DFT results

With DFT (r2SCAN), we obtain for Pb₂SnSrTe₄ (space group P2/m, #10) a formation energy of -0.81 eV per atom. Calculations on CaPRh (space group P6̄m2, #187) with PET-OMat-S (machine-learned potential) yield a formation energy of -1.00 eV per atom. Calculations on ordered HgSe₀.₆Te₀.₄ (space group R3m, #160) with DFT (PBEsol) yield a formation energy of -0.17 eV per atom. Calculations on Au₂CdI₄ (space group I4̄2m, #121) with r2SCAN+rVV10 yield a formation energy of -0.43 eV per atom. Calculations on In3Al3P5As (space group P3m1) with BEEF-vdW (remark: doubtful: it includes the strain energy of another functional's geometry) yield a formation energy of -0.36 eV per atom. With DFT-LDA, we obtain for AsCl₆K₂Tl (space group R3, #146) (remark: doubtful: it includes the strain energy of another functional's geometry) a formation energy of -1.39 eV per atom. Calculations on Ag₃KSe₄Zr (space group P4̄3m, #215) with PBEsol+SOC yield a formation energy of -0.69 eV per atom. Calculations on LaAlIn2O6 (space group R-3) with SevenNet-l3i5 (machine-learned potential) yield a formation energy of -2.31 eV per atom.